GGA-PBEsol predicts that Y2IrAgC in P4/mmm has a calculated VBM–CBM gap of 0.00 eV.